1. La-Ag-Cd-Ga compound La2Ag4CdGa in R-3m: r2SCAN+rVV10 (remark: doubtful: it includes the strain energy of another functional's geometry) heat of formation -0.26 eV/atom
2. BaSrTiPbO6 in Pmm2: SevenNet-0 (machine-learned potential) heat of formation -2.42 eV/atom
3. WMoRu3Co3 in Pm: GGA-PBE heat of formation -0.06 eV/atom
4. ordered Sr3Si0.5Ge0.5O in Imm2: DFT-LDA (remark: doubtful: it includes the strain energy of another functional's geometry) heat of formation -1.53 eV/atom
5. ordered Zr0.5Ti0.5VSi2 in Pmmm: PET-MAD-S 1.6 (machine-learned potential) heat of formation -0.35 eV/atom
6. In3GaO6 in R32: GGA-PBE heat of formation -1.55 eV/atom
7. VPF in Cmmm: r2SCAN+D3(BJ) (remark: not the ground state; doubtful: it includes the strain energy of another functional's geometry) heat of formation -1.41 eV/atom
8. Mn2Te3 (manganese telluride) in R-3: AM05 (remark: doubtful: it includes the strain energy of another functional's geometry) heat of formation -0.12 eV/atom
9. CoNiSi2Bi2 in R3m: GGA-PBEsol (remark: doubtful: it includes the strain energy of another functional's geometry) heat of formation 0.12 eV/atom
10. Fe2CoPt3Ni2 in Pmmm: optB88-vdW (remark: doubtful: it includes the strain energy of another functional's geometry) heat of formation -0.14 eV/atom
11. B3Al2As5 in C2: GGA-PBE heat of formation -0.06 eV/atom
12. Sr2FeTaO6 in P4/mmm: GGA-PBEsol heat of formation -2.69 eV/atom
13. Cd3HgSe4 in R-3m: r²SCAN heat of formation -0.51 eV/atom
14. Sc-Hf-Fe compound ScHfFe4 in F-43m: PET-OMat-S (machine-learned potential) heat of formation -0.30 eV/atom
15. Co4GeSi3 in R3: vdW-DF-cx (remark: doubtful: it includes the strain energy of another functional's geometry) heat of formation -0.54 eV/atom
16. Eu3AlO4F in I4/mcm: PBE+U heat of formation -3.38 eV/atom